Calculated properties

[RPA@r²SCAN] LiAlCu6 in P4/mmm: energy of mixing from LiCu3 and AlCu3 in the Pm-3m structure = -7.633 meV/atom